| compound | space group | system | method | result | measured |
|---|---|---|---|---|---|
| AlCrV(10-13) surface | No. 164 | - | DFT (r2SCAN) | surface formation energy 2.36 J/m2 | - |
| AsFe32S23Se8 | No. 8 | - | DFT (r2SCAN) | calculated electronic band gap 0.00 eV | - |
| Cl7I2Sb | No. 2 | - | optB86b-vdW | calculated minimum direct energy gap 0.99 eV | - |
| NiRuW | No. 11 | - | DFT (r2SCAN) | formation energy from the elements 0.02 eV per atom | - |
| Bi2SnO4 | P-1 | - | r2SCAN+rVV10 | formation energy from the elements -1.43 eV per atom | - |
| IrTa2O7 | P4/mbm | - | r2SCAN+rVV10 | magnetization M 0.04 Bohr magnetons per atom | - |
| Li2Pb2S3 | No. 12 | - | AMSET (on r2SCAN's bands) | electron mobility μ_n in the solar cell 50.3 cm²/(V s); hole mobility in the cell 15.8 cm²/(V s) | - |
| Mg3MoN4 | No. 1 | - | DFT (r2SCAN) | magnetization M 0.00 Bohr magnetons per atom | - |
| Ga2S5Ti | No. 11 | without spin polarization | r2SCAN+rVV10 | mean atomic volume 22.0 Å3/atom | - |
| ScSiTe3 | No. 148 | - | r2SCAN+rVV10 | calculated electronic band gap 0.90 eV | - |
| magnesium metasilicate perovskite | - | - | hybrid DFT (HSE06) | calculated minimum direct energy gap 8.04 eV | MgSiO3 (enstatite, Pbca): band gap = 8.8 eV (300 K, normal-incidence specular reflectance) |
| BeFeIr2(311) surface | No. 225 | - | DFT (r2SCAN) | surface formation energy 2.98 J/m2 | - |